DFT results

We ran PBEsol on Pd at the (10-11)[1-210] symmetric tilt grain boundary in hcp Ru (one solute atom per 0.66 nm²) (remark: the same calculation in r2SCAN missed its lab check) and found that its segregation energy at the most stable site, relative to a substitutional site in bulk Ru (negative = favorable segregation) is -0.12 eV.